Calculated properties

reaction [In(H2O)6]³⁺ + C3H6NO2⁻ ⇌ [In(C3H7NO2)(OH)(H2O)4]²⁺ + H2O in aqueous solution, ligand, in any protonation state: L-alaninate by ωB97M-V/SMD//B3LYP-D4 with 12 explicit outer waters plus a DLPNO-CCSD(T) correction found without them (remark: the same calculation in ωB97M-V/SMD missed its lab check; the method's mean absolute error on like measurements is 2.3 log units; a structure keeps a stray imaginary mode) → log10 of the binding constant at 25 °C 10.8
clean (001) surface of germanium with 2×1 periodicity, reaction SbH3(g) → SbH2* + H* (dissociative adsorption) at the two atoms of one dimer (bare Ge and bare Ge), 2.56 nm² surface cell by r2SCAN+rVV10 → length of the new Sb-Ge bond in the product 2.65 Å, length of the new H-Ge bond in the product 1.54 Å
gas-phase protolysis PtH(MeCp)(CH3)2 + H2 → PtH2(MeCp)(CH3) + CH4 by ωB97X-D3(BJ) → reaction entropy at 298 K and 1 bar 13.9 J/(mol K), zero-point contribution to the reaction enthalpy 15.6 kJ/mol
α-Al2O3 (R-3c), Ga on Al's site next to Y on Al's site, charge -1, spin 1/2, about C1 symmetry, nucleus: Y with 6 O at 2.03 to 2.34 Å, part of the defect, 2.75 Å from the atom with the most spin by r2SCAN on HSE06 geometries (remark: this charge is never the stable one; the isotropic part lacks core polarization) → isotropic ⁸⁹Y hyperfine coupling a -16.4 MHz, axial ⁸⁹Y hyperfine coupling b (A∥ = a + 2b) -2.05 MHz
gaseous NCl2, name: nitrogen dichloride by G0W0@ωB97X-D3(BJ)//ωB97X-D3(BJ) (remark: not checked against measurements) → binding energy of occupied level 1 (counted from the highest, with levels of like energy grouped) 10.5 eV, binding energy of occupied level 2 (counted from the highest, with levels of like energy grouped) 11.4 eV, binding energy of occupied level 3 (counted from the highest, with levels of like energy grouped) 11.8 eV, binding energy of occupied level 4 (counted from the highest, with levels of like energy grouped) 12.3 eV, binding energy of occupied level 5 (counted from the highest, with levels of like energy grouped) 13.1 eV, binding energy of occupied level 6 (counted from the highest, with levels of like energy grouped) 14.4 eV
wurtzite AlN (P63mc), Ca on Al's site next to Zn on Al's site, charge +1, spin 3/2, about Cs symmetry, nucleus: Al with 4 N at 1.86 to 1.90 Å, 1.9 Å from the atom with the most spin, mean of 2 alike, the lower in isotropic coupling's size of 2 such by r2SCAN on HSE06 geometries (remark: a state with opposed spins is lower; the ground state is unsure; the isotropic part lacks core polarization) → isotropic ²⁷Al hyperfine coupling a -8.49 MHz, axial ²⁷Al hyperfine coupling b (A∥ = a + 2b) 0.22 MHz
wet-etch step in which aqueous OH⁻ breaks the Si-Ge bond of the SiGe cluster model SiH2(GeH3)-GeH3, 6 additional explicit water molecules, 1 M etchant, associative mechanism by ωB97M-V/C-PCM//B3LYP-D4 (remark: this method missed its lab check) → Gibbs energy of the product complex relative to the separated reactants (25 °C) -55.4 kJ/mol
the gas-phase dissociative electron attachment e⁻ + NbCl5(NMe3) → NbCl4(NMe3)⁻ + Cl by PBE0-D3(BJ)//ωB97X-D3(BJ) (remark: not checked against measurements) → thermochemical threshold energy at 0 K 0.51 eV
rutile TiO2 (P42/mnm), Ta on Ti's site, charge 0, spin 1/2, about C2v symmetry, nucleus: O with 3 Ti at 1.86 to 2.03 Å, 2.03 Å from the atom with the most spin, mean of 2 alike, the higher in isotropic coupling's size of 2 such by r2SCAN on HSE06 geometries (remark: the defect's images may have set the spin's place; the sign means little, as η is near 1) → quadrupole coupling eQVzz/h of ¹⁷O 1.12 MHz
ZrSi2 (Cmcm), dissolved Hf, rich limits set by the pure elements or spontaneous vacancies, ignoring other compounds by RPBE on r2SCAN geometries (remark: the same calculation in r2SCAN missed its lab check) → equilibrium activation energy of diffusion by Zr vacancies, from its most stable site (Zr-rich) 8.06 eV, equilibrium activation energy of diffusion by Zr vacancies, from its most stable site (Si-rich) 6.40 eV
ordered Hf0.5Zr0.5O2 (Pc), N_O-W_Hf, polar orthorhombic phase, Hf and Zr in alternate (001) planes, charge 0, at a 3-fold site of O, C1 symmetry, atom: the defect's N, with 1 W, 1 Hf, 1 Zr and 3 O as neighbours by r2SCAN → single-atom (Einstein) wavenumber (stiffest axis, with all other atoms held) 918 cm-1, single-atom (Einstein) wavenumber (middle axis, with all other atoms held) 433 cm-1, single-atom (Einstein) wavenumber (softest axis, with all other atoms held) 342 cm-1
As1 Ga1, Si_Ga-Vac_Ga, charge 0, spin 1, about C1 symmetry, nucleus: Ga with 4 As at 2.45 to 2.47 Å, 2.45 Å from the atom with the most spin by HSE06 (remark: the ground state is unsure; the isotropic part lacks core polarization) → isotropic ⁶⁹Ga hyperfine coupling a -29.3 MHz, axial ⁶⁹Ga hyperfine coupling b (A∥ = a + 2b) 2.34 MHz
m-HfO2, S_O-Ta_Hf, charge 0, spin 1/2, on the O site with 3 Hf at a mean 2.08 Å, about C1 symmetry, nucleus: S with 1 Ta at 2.32 Å, 2 Hf at 2.38 to 2.53 Å and 1 O at 2.66 Å, part of the defect, 2.32 Å from the atom with the most spin by r2SCAN on HSE06 geometries (remark: the sign means little, as η is near 1) → quadrupole coupling eQVzz/h of ³³S -6.65 MHz
Re-doped Σ3 (112)[1-10] symmetric tilt grain boundary of fcc Cu, 1 solute atom per 0.63 nm² by r2SCAN (remark: not checked against measurements) → free-surface segregation energy from a substitutional site in bulk Cu (negative if bound) (solute at its most stable site on either fracture surface) -0.04 eV
amorphous indium zinc oxide with an atomic In:Zn ratio of 1:3, Zn atom (bonded to 4 O; 3.98 Å from the defect) at interstitial H (charge -1; as H on metal; nearest metals Zn at 1.7 Å, Zn at 1.8 Å, Zn at 2.4 Å, Zn at 3.0 Å and Zn at 3.3 Å) by r2SCAN (remark: such values missed their lab check; a learned potential made the glass; it may ionize in a larger cell; usually not the lowest form at this charge) → quadrupole coupling C_Q of ⁶⁷Zn -24.9 MHz, field-gradient asymmetry η 0.67
clean (-111)-oriented slab of monoclinic ZrO2, ligand transfer O* + PCl3 → O-PCl2* + Cl*, which hands Cl to a top Zr atom (originally bonded to 6 O), 1.33 nm² surface cell by rev-vdW-DF2//r2SCAN+rVV10 (remark: not checked against measurements; the ligand ends on another atom) → reaction energy (from the separated reactants to the product, at the best site found) -2.58 eV